*HCO → *CO + *H on the Al/Co-terminated CoAl(110) facet; optB88-vdW//rev-vdW-DF2 (remark: not checked against measurements); reaction energy (each species adsorbed separately): -1.10 eV
bare Cu(111), reaction Zr(NMe2)4 → C8H23N4Zr* + H* (by C-H scission; Zr(NMe2)4 = tetrakis(dimethylamido)zirconium), 0.88 nm² cell; RPBE//r2SCAN+rVV10 (remark: not checked against measurements); reaction energy (from the separated reactants to the adsorbed products, with the surface annealed): 1.88 eV
cyclo[CCHCH(O)CHCHCH]* + * → cyclo[CCCH(O)CHCHCH]* + H* over Rh(211); rev-vdW-DF2 (remark: not checked against measurements); reaction energy (each species adsorbed separately): -0.42 eV
α-cristobalite SiO₂(101) with 4.9 Q3 silanols (single Si-OH) per nm², reaction O-SiH2(NEt2)* + H → O-SiH2* + HNEt2 (ligand's removal by a hydrogen atom; following O-H* + SiH2(NEt2)2 → O-SiH2(NEt2)* + HNEt2; the grafted Si is bonded to one O of the surface), 1.63 nm² cell; r2SCAN+rVV10 (remark: not checked against measurements); reaction energy (from the separated reactants to the separated products): 0.29 eV
dissociation of adsorbed CH₂C(O)O into adsorbed CHC(O)O and H on Mo(321); rev-vdW-DF2 (remark: not checked against measurements); reaction energy (each species adsorbed separately): -0.43 eV
the reaction SiN(CH3)2* + H* → HN(CH3)2* + Si* on Ru/Si-terminated CsCl-type RuSi(110); rev-vdW-DF2 (remark: not checked against measurements); reaction energy (each species adsorbed separately): 0.51 eV
the reaction HI* + O* → OH* + I* on Si-terminated IrSi(011) (axes b < a < c); optB88-vdW//rev-vdW-DF2 (remark: not checked against measurements); reaction energy (each species adsorbed separately): -2.41 eV
dissociation of adsorbed CHNC into adsorbed CNC and H on Co(0001); RPBE//rev-vdW-DF2 (remark: not checked against measurements); reaction energy (each species adsorbed separately): 0.14 eV
reaction Ti(N(CH3)2)2(NH2)* → Ti(N(CH3)2)(NH2)* + N(CH3)2* on N/Ti-terminated TiN(100); RPBE//rev-vdW-DF2 (remark: this method puts whole depositions too far uphill); reaction energy (each species adsorbed separately): 0.58 eV
Ge(100)-(2×1) surface with every surface dimer terminated by one Cl per atom, etch step (*Ge)2GeCl2 → the surface without it + GeCl2(g) (GeCl2 leaving; once the site has reacted with 1 HCl), 1.28 nm² cell; HSE06-D3(BJ)//r2SCAN+rVV10 with a ωB97M-V cluster correction (remark: not checked against measurements; includes the strain of a crowded layer); reaction energy (to the adsorbed products, before desorption): 1.39 eV
pristine W(110), reaction HfCl4 → HfCl3* + Cl* at a full inhibitor layer of 2,2,6,6-tetramethyl-3,5-heptanedione (enol) (bound by Hthd → C11H19O2* + ½ H2; 1.3 per nm²), 1.48 nm² cell; r2SCAN+rVV10 (remark: not checked against measurements); reaction energy (from the separated reactants to the adsorbed products): -1.48 eV
Si(001)-2x1:H containing one Ge atom in the subsurface position right below the reaction site, reaction SiH2(g) + H* → SiH3* (insertion in a surface bond) at a surface Si atom, 2.36 nm² cell; r2SCAN+rVV10 (remark: not checked against measurements; a structure isn't fully relaxed); reaction energy (from the separated reactants to the product): -2.98 eV
reaction Mo((CH3)3CN)(NH)* → Mo((CH3)3CNH)N* on Mo/N-terminated β-Mo2N(001); optB88-vdW//rev-vdW-DF2 (remark: this method puts whole depositions too far uphill; the program warned about an electronic state); reaction energy (each species adsorbed separately): 0.64 eV
splitting of Co(CH₂CHCH₂)(CO)₃* into Co(CO)₃* and CH₂CHCH₂* on the CoSi₂(111) surface with silicon as the outermost layer; r2SCAN+rVV10//rev-vdW-DF2 (remark: this method puts whole depositions too far uphill; an adsorbed state has a lower form, perhaps behind a barrier); reaction energy (each species adsorbed separately): -1.95 eV
amorphous HfO₂ surface with an OH density of 6.7 nm⁻², reaction O-H* + HfCp(NMe2)3 → O-Hf(C5H5)(NMe2)2* + HNMe2 (HfCp(NMe2)3 = (cyclopentadienyl)tris(dimethylamido)hafnium) at a full inhibitor layer of hexafluoroacetylacetone (enol) (bound by Hhfac + OH* → C5HO2F6* + H2O; 2.5 per nm²), less one molecule per cell,, 1.19 nm² cell; optB88-vdW//r2SCAN+rVV10 (remark: not checked against measurements; one patch of a glass that a learned potential made; the reference layer relaxed to a lower form); reaction energy (from the separated reactants to the adsorbed products): -1.39 eV; reaction energy (from the separated reactants to the separated products): -0.54 eV
pristine Ru(0001), reaction HfCl4 → HfCl3* + Cl* at a full inhibitor layer of benzaldehyde (bound by benzaldehyde → C7H5O* + ½ H2; 2.5 per nm²), less one molecule per cell,, 1.57 nm² cell; r2SCAN+rVV10 (remark: not checked against measurements; other bonds change too; the inhibitors move aside, over an unknown barrier); reaction energy (from the separated reactants to the adsorbed products): -1.81 eV
Si(100)-(2×1) surface with every surface dimer terminated by one H per atom, etch step (*Si)2(*SiH)GeH + F2(g) → (*Si)(*SiH)GeHF + *SiF (F2 breaking the Ge-Si back bond; Ge in place of the reacting Si atom), 1.18 nm² cell; r2SCAN+rVV10 (remark: not checked against measurements); reaction energy (from the separated reactants to the product): -6.07 eV
the reaction H2* + F* → HF* + H* on Ir(111); r2SCAN+rVV10//rev-vdW-DF2 (remark: not checked against measurements); reaction energy (each species adsorbed separately): -0.95 eV
amorphous MoO₃ with 4.1 OH/nm² (model of the native oxide on Mo), reaction Ru(dmpd)2 → C14H21Ru* + H* (by C-H scission; Ru(dmpd)2 = bis(2,4-dimethylpentadienyl)ruthenium), 1.46 nm² cell; optB88-vdW//r2SCAN+rVV10 (remark: not checked against measurements; one patch of a glass that a learned potential made); reaction energy (from the separated reactants to the adsorbed products): -0.25 eV
the reaction SiHCl2* → SiCl2* + H* on Si-terminated C49-TiSi2(021) (axes a < c < b); RPBE//rev-vdW-DF2 (remark: not checked against measurements); reaction energy (each species adsorbed separately): -0.25 eV
hydroxylated monoclinic ZrO₂(1̄11) with 4.5 bridging OH nm⁻², reaction OH* + BuSH → SBu* + H2O (BuSH = butanethiol), 1.33 nm² cell; HSE06-D3(BJ)//r2SCAN+rVV10 (remark: not checked against measurements); reaction energy (from the separated reactants to the adsorbed products): -1.55 eV; reaction energy (from the separated reactants to the separated products): -0.51 eV; desorption energy of the gaseous product: 1.04 eV
dissociation of Al(N(CH₃)₂)3F* into Al(N(CH₃)₂)2F* and N(CH₃)₂* on Al-terminated Al₃Ti(110); RPBE//rev-vdW-DF2 (remark: this method puts whole depositions too far uphill); reaction energy (each species adsorbed separately): -1.09 eV
H loss from Si₂H₆* to give SiH₃SiH₂* and H* on the Si-terminated (101̄1) facet of hexagonal-phase MoSi₂; rev-vdW-DF2 (remark: not checked against measurements; a bond is so stretched that an adsorbate may be little more than its pieces); reaction energy (each species adsorbed separately): -1.16 eV
amorphous Al₂O₃ surface with an OH density of 7.2 nm⁻², reaction [C2H5O]* + Hf(NMe2)4 → NMe2* + [C2H5O]Hf(NMe2)3 (Hf(NMe2)4 = tetrakis(dimethylamido)hafnium) at a full inhibitor layer of ethanol (bound by EtOH + OH* → C2H5O* + H2O; 5.4 per nm²), 1.11 nm² cell; optB88-vdW//r2SCAN+rVV10 (remark: not checked against measurements; in the adsorbed product the ligand only bridges to the surface; one patch of a glass that a learned potential made; the slab has a lower form); reaction energy (from the separated reactants to the adsorbed products): -0.21 eV